Calculated properties

amorphous 1:3:2 indium-gallium-zinc oxide, O atom (of a hydroxyl; neighbours Ga at 1.87 Å (which has 4 O), In at 2.20 Å (5 O); H at 0.975 Å; 0.97 Å from the defect) at interstitial H (charge +1; as a hydroxyl; nearest metals Ga at 2.4 Å, In at 2.6 Å, Ga at 2.7 Å, Zn at 2.9 Å and Ga at 3.2 Å) / LAK with a full core hole on r²SCAN geometries (remark: such values missed their lab check; a learned potential made the glass) / O K-edge XANES onset shift (same atom, with defect minus without): 2.40 eV / O K-edge absorption centroid shift relative to the same atom without the defect: 1.22 eV
zincblende indium monophosphide (F$\bar{4}$3m, no. 216), complex formed by a missing P atom and In-site Si, charge +1, Cs symmetry, local vibrational mode: the highest of 5 / HSE06 at r²SCAN's lattice / harmonic wavenumber for a supercell of 64 lattice sites with single-k-point sampling: 434 cm⁻¹
hafnium zirconate (HfZrO$_4$) (Pc, no. 7), complex formed by Hf-site W and Zr-site Al, polar orthorhombic phase, Hf and Zr in alternate (001) planes, charge 0, spin 1/2, about C1 symmetry, nucleus: W with 7 O at 1.91 to 2.25 Å, part of the defect and with the most spin / DD-PBE0 on HSE06 geometries (remark: transition-metal guests' couplings missed their lab check; the orbital term is left out, and may be large; the isotropic part lacks core polarization) / axial part b of the tungsten-183 hyperfine interaction (A∥ = a$_{iso}$ + 2b): -34.7 MHz
adsorbed Si$_2$H$_6$ → adsorbed SiH$_3$SiH$_2$ + adsorbed H on Co/Si-terminated CoSi(100) bearing 0.6 iPr-dad ligands per nm², 1.56 nm² cell, iPr-dad: 1,4-diisopropyl-1,4-diazabutadiene / harmonic transition-state theory on RPBE//rev-vdW-DF2 / log10 of the reverse rate constant in s⁻¹ at 300 °C, per site at unit coverages: 7.0 / common logarithm of the reaction probability per surface collision from the gas phase at 300 °C, layer blocking not included: 0.0
cubic diamond (carbon), complex formed by a lattice vacancy and N on a lattice site, net spin 1 μB at charge 0 and 2 μB at charge -1 / DFT-r2SCAN (remark: may be a broken-symmetry spin state; such values missed their lab check) / Franck–Condon relaxation energy in charge state 0 after a vertical transition from charge state -1: 0.10 eV / electron–phonon coupling strength (Huang–Rhys factor) in charge state 0, from the geometry of charge state -1: 1.2 / accepting-mode phonon energy ħΩ for charge state 0, along the 0/-1 configuration coordinate: 86 meV / Franck–Condon relaxation energy in charge state -1 after a vertical transition from charge state 0: 0.09 eV / electron–phonon coupling strength (Huang–Rhys factor) in charge state -1, from the geometry of charge state 0: 1.1 / accepting-mode phonon energy ħΩ for charge state -1, along the 0/-1 configuration coordinate: 83 meV
SrZrO$_3$ perovskite (2 Nd_Sr + 1 Sr vacancy per 8 f.u.), lowest arrangement found, stress-free, space group Pm, pseudocubic axes a ≤ b ≤ c / r²SCAN+rVV10 (remark: this method missed its lab check) / soft-mode frequency along the a axis: 92 cm⁻¹ / polar soft-mode frequency ω$_{SM}$ along b: 200 cm⁻¹ / soft-mode frequency ω$_s$ in the c direction: 196 cm⁻¹ / relative weight of the soft mode in the phonon part of the permittivity (E ∥ a): 0.14 / ratio of the soft-mode dielectric strength to the ionic permittivity along b: 0.10 / fractional soft-mode contribution to ε$_{ion}$ along c: 0.11
Si(100)-(2×1), with one Cl on each dimer atom, etch step (*O)2(*SiCl)SiCl + Cl2(g) → (*O)2SiCl2 + *SiCl2 (Cl2 breaking the Si-Si dimer bond; O inserted in two of its back bonds), 1.18 nm² cell / HSE06-D3(BJ)//r²SCAN+rVV10 (remark: not checked against measurements) / reactant adsorption energy (negative if bound): -0.18 eV / ΔE (separated reactants → product): -2.78 eV
wurtzite zinc monoxide, complex formed by O-site S and Zn-site Cu, in its lowest form at each charge / DFT-r2SCAN (remark: not checked against measurements) / relaxation volume of the defect with charge 0: 10.9 Å³ / dE_f/dε for biaxial strain in the (001) plane, tension positive, q = 0: -118 meV/% / rate of change of the formation energy with uniaxial-stress tensile strain along [100], q = 0, lowest value over orientations: -54 meV/% / strain derivative of the defect formation energy for uniaxial stress along [100] (tensile strain positive), charge state 0, maximum over defect orientations: -19 meV/%
ruthenium monosilicide (RuSi) (Pm$\bar{3}$m, no. 221), Mo diffusion by exchange with a vacancy, on Ru's site, paired with a vacancy of Ru / DFT-r2SCAN / Bader charge on Mo in the most stable configuration: 0.05 e / local magnetic moment on Mo in the most stable configuration: 0 μB / defect-induced volume change upon relaxation, lowest-energy state: -3.5 Å³ / nearest molybdenum-silicon separation in the lowest-energy state: 2.52 angstrom / nearest molybdenum-ruthenium separation in the lowest-energy state: 2.96 angstrom
bare θ-TaN(0001), ending in Ta, surface Ta atom (bonded to 3 N, and to Si and Cl of the adsorbate; level with the adsorbate-free surface's top heavy atom) beside reacted SiMe3Cl (split into C2H6Si (on Ta), CH3 (on Ta) and Cl (on Ta)), coverage 1.12 per nm² / r²SCAN on r²SCAN+rVV10 geometries (remark: the surface is metastable, as it has a lower form; other products may be lower) / Bader charge on Ta in the ground state: 1.03 e / Bader charge on core-ionised Ta, counting the hole's positive charge: 0.42 e
a-In-Ga-O (cation ratio In:Ga = 1:1), O atom (bonded to 1 In and 2 Ga; 2.57 Å from the defect) at an O vacancy holding one H (charge -1; as H on metal; the missing O was bonded to 2 In and 2 Ga; nearest metals Ga at 1.9 Å, In at 2.1 Å, In at 2.2 Å, Ga at 2.3 Å and Ga at 3.6 Å) / DFT-r2SCAN (remark: such values missed their lab check; a learned potential made the glass; metals trap two of the electrons, and in HSE06 such forms are almost never as stable as charge +1) / ¹⁷O quadrupole coupling constant (C_Q): 6.18 MHz / asymmetry η$_Q$ of the quadrupole coupling tensor: 0.43
SiH$_3$SiHSiH$_3$* on Si/Ti-terminated Ti$_5$Si$_3$(0001) / rev-vdW-DF2 (remark: this method missed its lab check; the program warned about an electronic state) / E$_f$ (vs. SiH$_4$(g), H$_2$(g)): -2.82 eV
sphalerite-type AlN with Li and Si occupying 12.5% and 25% of the cation sublattice, respectively, stress-free, one quasi-random Al30Si12Li6N48 cell / r²SCAN+rVV10 (remark: not checked against measurements) / energy difference from the wurtzite phase, E − E$_{wurtzite}$: 80.1 meV per formula unit
ZnMgO$_2$ (Pmc2$_1$, no. 26), Zn-site Rh, an ordered alloy / DFT-HSE06 / zero-phonon line for hole capture in charge state 0: 2.05 eV / reorganisation energy λ for hole capture by a centre of charge 0: 1.37 eV / average phonon energy ⟨ħω⟩ for hole trapping at a defect of charge 0: 51 meV / HR factor S, lower limit (h⁺ capture, charge state 0): 26.6 / classical hole capture barrier (q = 0): 0.09 eV
H-substituted TaSi$_2$(10$\bar{1}$2) (Si-terminated, one Si → H, site depth 4.2 Å), H sits at the side of the vacancy, whose formation is included / RPBE on rescaled rev-vdW-DF2 geometries (remark: the same calculation in rev-vdW-DF2 missed its lab check on pure metals) / substitution energy E$_{sub}$, H on Si site, μ_H = ½ μ(H$_2$, gas), μ_Si = μ(bulk Si): 2.43 eV
zincblende gallium monophosphide (F$\bar{4}$3m, no. 216), Ga-site W, charge +1, spin 1, about Td symmetry, nucleus: Ga with 4 P at 2.35 to 2.40 Å, 3.89 Å from the atom with the most spin, mean of 12 alike / r²SCAN on HSE06 geometries (remark: the isotropic part lacks core polarization; in a test radical the isotropic part was over 25% off the all-electron value) / A$_{iso}$(⁶⁹Ga): 60.3 MHz / ⁶⁹Ga anisotropic hyperfine parameter b (A∥ = a + 2b): 4.15 MHz
Si2N2O (Cmc21), Al on Si's site next to P on Si's site, charge -1, spin 1/2, about C1 symmetry, nucleus: P with 1 O at 1.61 Å and 3 N at 1.71 to 1.89 Å, part of the defect and with the most spin / r²SCAN on HSE06 geometries (remark: this charge is never the stable one; the isotropic part lacks core polarization) / isotropic ³¹P hyperfine coupling constant: 2834 MHz / dipolar ³¹P hyperfine coupling T (A∥ = A$_{iso}$ + 2T): 116 MHz
the gas-phase dissociation Co(EtCp)F⁻ → Co(EtCp)⁻ + F / ωB97M-V//ωB97X-D3(BJ) (remark: not checked against measurements) / fragmentation energy at 0 K: 5.94 eV
gaseous NiPr, name: isopropylnitrene / binary-encounter-Bethe (BEB) theory on G0W0 levels//ωB97X-D3(BJ) (remark: not checked against measurements) / total electron impact ionisation cross-section at 12 eV: 0.126 Å² / total electron impact ionisation cross-section at 15 eV: 0.853 Å² / total electron impact ionisation cross-section at 20 eV: 3.09 Å² / total electron impact ionisation cross-section at 30 eV: 6.54 Å² / total electron impact ionisation cross-section at 50 eV: 9.51 Å² / total electron impact ionisation cross-section at 70 eV: 10.2 Å²
Ge$_4$SeS$_3$ (P$\bar{1}$, no. 2), interstitial Cl, an ordered alloy / r²SCAN+rVV10 with HSE06 band edges (remark: a lower state may be missing; a charge may not be stable) / (-/+) CTL above the VBM: 0.67 eV / (-/+) CTL below the CBM: 0.95 eV
hydrogen-passivated Ge(100)-2×1 surface with one hydrogen atom on each dimer atom, etch step (*Ge)2(*GeH)GeBr + HBr(g) → (*Ge)(*GeH)GeBr2 + *GeH (HBr breaking the Ge-Ge back bond), 1.28 nm² cell / HSE06-D3(BJ)//r²SCAN+rVV10 (remark: not checked against measurements) / ΔE (separated reactants → product): 0.07 eV
scandium trialuminide (Al$_3$Sc) (Pm$\bar{3}$m, no. 221), L12 structure, in compression along [100], other stresses relaxed / DFT-r2SCAN / interatomic distance of the most elongated Al-Sc neighbor pair at 10% strain in compression: 2.968 angstrom / interatomic distance of the most elongated Al-Sc neighbor pair at 11% strain in compression: 2.985 angstrom / interatomic distance of the most elongated Al-Sc neighbor pair at 11.4% strain in compression: 2.991 angstrom / interatomic distance of the most elongated Al-Sc neighbor pair at 12% strain in compression: 3.004 angstrom / interatomic distance of the most elongated Al-Sc neighbor pair at 14% strain in compression: 3.077 angstrom
CHC(O)CCO adsorbed on Ir(100) / optB88-vdW//rev-vdW-DF2 (remark: the same calculation in rev-vdW-DF2 missed its lab check) / formation energy (gas-phase references: CH$_4$, H$_2$O, H$_2$): 4.82 eV
reaction Co(cyclo[CCHCHCHCH])(Cp)* → Co(Cp)* + cyclo[CCHCHCHCH]* on Al/Co-terminated CoAl(110) / harmonic transition-state theory on optB88-vdW//rev-vdW-DF2 (remark: the same calculation in rev-vdW-DF2 missed its lab check on barriers; an adsorbate's ring lies on the surface, and has nearly left its metal; the program warned about an electronic state) / log10 of the forward rate coefficient in s⁻¹ at 200 °C: 4.7 / log10 of the forward rate coefficient in s⁻¹ at 300 °C: 6.3 / log10 of the forward rate coefficient in s⁻¹ at 400 °C: 7.3